Calculated properties

Si at the Σ3 (111)[1-10] symmetric tilt grain boundary (coherent twin) in fcc Cu, 1.51 solute atoms per nm² / PBEsol (remark: the same calculation in r2SCAN missed its lab check; the solute's site lies off the boundary plane) / segregation energy from its most stable site in bulk Cu (negative if bound) (most stable site): -0.02 eV